Task: estimate the DD-r2SCANH result for rhombohedral As3Se2SCl3 (R3, no. 146).
Answer: theoretical band gap 1.72 eV

Q: What does LDA give for a (100)-cut slab of Y2Pd2In (about 8 Å thick, with Cu for the outermost Pd)?
A: The E_vac − E_F is 2.90 eV.

Q: What does optB88-vdW give for trigonal Hf2SnS6 (P-31m, no. 162)?
A: The average electron effective mass is 0.56 m0.

Q: What does r2SCAN give for the tetragonal Fe2CoPtNi2 (110) surface (P4mm, no. 99) (3.6 Å film)?
A: The near-Fermi-level density of states (DOS, window half-width ≈ 0.2 eV) is 0.991 states/eV per atom, the electron spin polarization in an energy window around E_F is -58.84 % and the largest local spin magnetic moment μ_spin is 3.168 μ_B.

Q: What does HSE06 give for triclinic Mg19Sn2In3 (P1, no. 1) (middle pair) (remark: doubtful: it includes the strain energy of another functional's geometry)?
A: The pair interaction energy E_int (negative values indicate attraction) is 0.005 eV.

Q: What does r2SCAN give for the neutral Ga vacancy (site 3 of 3) in tetragonal HfRh4Ga3 (P4/mmm, no. 123) (32-atom cell)?
A: The near-Fermi-level density of states (DOS, window half-width ≈ 0.4 eV) is 0.279 states/eV per atom.

Task: estimate the HISS result for the rhombohedral Ti2Au2C (10-11) surface (R-3m, no. 166) (7.9 Å film) (remark: doubtful).
Answer: near-Fermi-level density of states (DOS, window half-width ≈ 0.2 eV) 0.485 states/eV per atom

Q: What does PBEsol give for F at the C position (site 2 of 2) in hexagonal Ti4C3S (P6_3/mmc, no. 194) (5.56% F)?
A: The near-Fermi-level density of states (DOS, window half-width ≈ 0.4 eV) is 0.331 states/eV per atom.

Q: What does PET-OMAD-S (machine-learned potential) give for the neutral Y vacancy in hexagonal YRh2Zn3 (P6/mmm, no. 191) (36-atom cell, from the pure elements)?
A: The defect formation enthalpy ΔH_f is 4.15 eV.

Q: What does rev-vdW-DF2 give for a 2D form of monoclinic ordered Hf0.6Ti0.4S0.4Se1.6 (C2/m, no. 12) (1 layer)?
A: The electron affinity is 5.54 eV.

Q: What does mBEEF give for Sn at the Ta position in trigonal TaSi2 (P3_112, no. 151) (1 in 9) (remark: doubtful: it includes the strain energy of another functional's geometry)?
A: The substitutional energy is 5.32 eV.

Q: What does HSE06 give for the neutral La vacancy (next to 1 Ir) in orthorhombic La5IrGa2 (Pbam, no. 55) (32-atom cell, from the pure elements) (remark: doubtful: it includes the strain energy of another functional's geometry)?
A: The defect formation enthalpy ΔH_f is 2.91 eV.

Q: What does PET-OMAD-S (machine-learned potential) give for Sb at the Te position in orthorhombic InTeS (Cmcm, no. 63) (1 in 12)?
A: The substitutional energy is 0.48 eV.

Task: estimate the r2SCAN+D3(BJ) result for Y2SnS (I41/amd).
Answer: near-Fermi-level density of states (DOS, window half-width ≈ 0.4 eV) 0.230 states/eV per atom

Task: estimate the SevenNet-l3i5 (machine-learned potential) result for MgTa4Rh5 (P4/mmm).
Answer: bulk modulus K 189 GPa

Q: What does HSE06 give for the hexagonal Zr3Ti3GeSi2 (10-10) surface (P-62m, no. 189) (12.2 Å film) (remark: doubtful: it includes the strain energy of another functional's geometry)?
A: The specific surface energy is 2.55 J/m2.

Q: What does HSE06 give for cubic Ag3VSe4 (P-43m, no. 215) (remark: doubtful)?
A: The average electron effective mass is 4.08 m0.

Q: What does TM give for SrAs2Se4 (P1)?
A: The hole effective mass (harmonic mean over directions) is 1.153 m0.

Q: What does MACE-MPA-0 (machine-learned potential) give for Ag at the Zn position in orthorhombic Cu2ZnSnS4 (Pmn2_1, no. 31) (1 in 4)?
A: The substitutional energy is 1.32 eV.

Q: What does PBEsol+DMFT give for cubic ordered FeGa0.5Al0.5 (Fm-3m, no. 225)?
A: The largest persistent d-electron local moment in the paramagnet is 0.627 μ_B and the largest equal-time local magnetic moment of any d shell is 1.764 μ_B.

Q: What does PBEsol give for Al2B2P3As (P3m1)?
A: The bulk modulus K is 102 GPa.

Task: estimate the PBEsol+DMFT result for VCo (Pm-3m).
Answer: largest persistent d-electron local moment in the paramagnet 0.755 μ_B, largest equal-time local magnetic moment of any d shell 1.962 μ_B and mass enhancement factor 2.095

Task: estimate the HSE12 result for Sr at the Ca position in monoclinic CaCoF5 (C2/c, no. 15) (1 in 4) (remark: not the ground state).
Answer: theoretical maximum bandgap in the neighbourhood of the Fermi energy 4.938 eV, theoretical energy gap between occupied and unoccupied states 4.938 eV, total spin moment m_s of the cell 16 μ_B and largest local spin magnetic moment μ_spin 3.366 μ_B

Q: What does PBEsol give for monoclinic NbV5 (P2/m, no. 10)?
A: The theoretical band gap is 0.00 eV.